Computed values

MoH(CO)₂ adsorbed on the Mo(110) surface; rev-vdW-DF2; net Bader charge of the adsorbate: -1.94 e; work-function difference between the surface with and without the adsorbate, one adsorbate per 1.12 nm²: -0.02 eV; largest harmonic frequency of the adsorbed species: 1255 cm^-1
InCl₃ adsorbate on non-crystalline Al₂O₃ with an areal density of 7.2 OH groups per nm², adsorbed as the whole molecule, 0.90 per square nanometre; r2SCAN+rVV10 (remark: one small patch, and a learned potential made the glass; the surface is metastable, as it has a lower form; a bond of the surface opens); net Bader charge of the adsorbate: -0.20 e; adsorption-induced change in vacuum level, ΔE_vac: 1.09 eV
MoO2Cl2 adsorbed on θ-TaN(0001), with a full layer of NH in the places of the next N, coverage 1.12 per nm², intact; r2SCAN+rVV10 (remark: an idealized termination); net Bader charge of the adsorbate: -0.52 e; work function shift upon adsorption: 1.93 eV; modulus of the adsorbate's Hirshfeld-projected spin magnetic moment: 0.55 μB
Mo(CH3NCH2)(N(CH3)2) adsorbed on Si-terminated hexagonal MoSi2(10-11); rev-vdW-DF2; net Bader charge of the adsorbate: -0.22 e; work-function difference between the surface with and without the adsorbate, one adsorbate per 1.07 nm²: -1.24 eV; largest harmonic frequency of the adsorbed species: 3064 cm^-1
NbH2 adsorbed on Si-terminated NbSi2(10-12); rev-vdW-DF2 (remark: the surface itself rearranges); net Bader charge of the adsorbate: -0.15 e; work-function difference between the surface with and without the adsorbate, one adsorbate per 1.53 nm²: -0.31 eV; largest harmonic frequency of the adsorbed species: 1237 cm^-1
CuCl adsorbed on Al-terminated θ-CuAl2(001) precovered with 15.7 Al per nm², surface cell area 1.46 nm²; rev-vdW-DF2 (remark: the surface itself rearranges; an adsorbed state may be short-lived; it may split as it lands); net Bader charge of the adsorbate: -1.93 e; adsorbate-induced work function change: 0.09 eV; largest harmonic frequency of the adsorbed species: 245 cm^-1
CH₂CC on the Sc/Si-terminated ScSi(010) surface (c < a < b setting); rev-vdW-DF2; net Bader charge of the adsorbate: -2.08 e; work-function difference between the surface with and without the adsorbate, one adsorbate per 1.16 nm²: 0.44 eV; largest harmonic frequency of the adsorbed species: 3036 cm^-1
CCHCHCCHC(C)O adsorbed on the Rh(211) surface; rev-vdW-DF2; net Bader charge of the adsorbate: -1.20 e; work-function difference between the surface with and without the adsorbate, one adsorbate per 1.07 nm²: -0.32 eV; largest harmonic frequency of the adsorbed species: 3026 cm^-1
hydroxylated monoclinic HfO₂(001) (7.6 bridging OH per nm²) with adsorbed SiH₄, adsorbed as the whole molecule, 0.95 per square nanometre; r2SCAN+rVV10; net Bader charge of the adsorbate: 0.01 e; adsorption-induced change in vacuum level, ΔE_vac: -0.09 eV
Al(NMe2)3 adsorbed on TiN(111), with a full layer of NH in the places of the next N, adsorbed as the whole molecule, 1.08 per square nanometre; r2SCAN+rVV10 (remark: an idealized termination); net Bader charge of the adsorbate: 0.16 e; work function shift upon adsorption: 1.04 eV
F atom adsorbed on the clean Nb(110) surface, at an adsorbate coverage of 0.81 per square nanometre; r2SCAN+rVV10; net Bader charge of the adsorbate: -0.80 e; work function shift upon adsorption: -0.05 eV; modulus of the adsorbate's Hirshfeld-projected spin magnetic moment: 0.00 μB
H₂O adsorbate on non-crystalline Ta₂O₅ with an areal density of 4.7 OH groups per nm², adsorbed as the whole molecule, 0.79 per square nanometre; r2SCAN+rVV10 (remark: one small patch, and a learned potential made the glass; the surface is metastable, as it has a lower form); net Bader charge of the adsorbate: 0.07 e; adsorption-induced change in vacuum level, ΔE_vac: -0.02 eV
SiFI adsorbate on a Si/Ti-terminated (131) slab of C54-type TiSi₂ (bulk axes a < b < c); rev-vdW-DF2 (remark: some starts fell apart, so it may be short-lived); net Bader charge of the adsorbate: -0.67 e; work-function difference between the surface with and without the adsorbate, one adsorbate per 1.11 nm²: 0.20 eV; largest harmonic frequency of the adsorbed species: 502 cm^-1
Hf(OtBu)4 adsorbed on bare W(110), adsorbed as the whole molecule, 0.67 per square nanometre; r2SCAN+rVV10; net Bader charge of the adsorbate: -0.73 e; work function shift upon adsorption: -1.81 eV
Ga(tBu)3 adsorbed on α-cristobalite SiO2(101) with 4.9 single silanols per nm², adsorbed as the whole molecule, 0.61 per square nanometre; r2SCAN+rVV10; net Bader charge of the adsorbate: 0.01 e; adsorption-induced change in vacuum level, ΔE_vac: 0.08 eV
SiH(NMe2)3 adsorbed on fluorinated wurtzite ZnO(10-10), with 11.9 F per nm², coverage 0.75 per nm², intact; r2SCAN+rVV10 (remark: the surface is metastable, as it has a lower form; a bond of the surface opens); net Bader charge of the adsorbate: 0.21 e; adsorption-induced change in vacuum level, ΔE_vac: -1.37 eV
HfBr4 adsorbed on bare α-MoO3(010), coverage 0.77 per nm², intact; r2SCAN+rVV10; net Bader charge of the adsorbate: 0.12 e; adsorption-induced change in vacuum level, ΔE_vac: 0.45 eV
cyclo[CH(SiCl)CHCHCHCH] on the Si termination of IrSi(011) (axis setting b < a < c); rev-vdW-DF2; net Bader charge of the adsorbate: -0.01 e; work-function difference between the surface with and without the adsorbate, one adsorbate per 1.57 nm²: -0.41 eV; largest harmonic frequency of the adsorbed species: 3092 cm^-1
Ir(CH3C(O)CC(CH3)O)(C2H4)2 adsorbed on Ir(111); rev-vdW-DF2 (remark: some starts fell apart, so it may be short-lived); net Bader charge of the adsorbate: -0.47 e; work-function difference between the surface with and without the adsorbate, one adsorbate per 1.61 nm²: -1.08 eV; largest harmonic frequency of the adsorbed species: 3108 cm^-1
CH4 adsorbed on Ge(100)-(2×1), with one H on each dimer atom, coverage 0.78 per nm², intact; r2SCAN+rVV10; net Bader charge of the adsorbate: -0.02 e; adsorption-induced change in vacuum level, ΔE_vac: -0.04 eV
adsorbed TiBr₄ on clean NiAl(110), adsorbed as the whole molecule, 1.08 per square nanometre; r2SCAN+rVV10; net Bader charge of the adsorbate: -1.03 e; work function shift upon adsorption: -0.02 eV
SiH3(NMe2) adsorbed on bare bixbyite Y2O3(111), adsorbed as the whole molecule, 0.52 per square nanometre; r2SCAN+rVV10; net Bader charge of the adsorbate: 0.04 e; adsorption-induced change in vacuum level, ΔE_vac: 0.10 eV
Mo(N(CH3)2)2(NH) adsorbed on Mo/N-terminated β-Mo2N(001); rev-vdW-DF2; net Bader charge of the adsorbate: -0.77 e; work-function difference between the surface with and without the adsorbate, one adsorbate per 1.08 nm²: -1.04 eV; largest harmonic frequency of the adsorbed species: 3341 cm^-1
Cl₂ on Cl-terminated Si₀.₅Ge₀.₅(100)-(2×1), with one Cl per dimer atom, adsorbed as the whole molecule, 0.82 per square nanometre; r2SCAN+rVV10 (remark: one random arrangement of the alloy; at best metastable, as a reacted form is lower in r2SCAN+rVV10); net Bader charge of the adsorbate: -0.03 e; adsorption-induced change in vacuum level, ΔE_vac: 0.10 eV